Within r2SCAN+D4, (NO2)BrF6 (nitryl hexafluorobromate) [C2/m] is found to have a net moment of 0.00 μB/atom.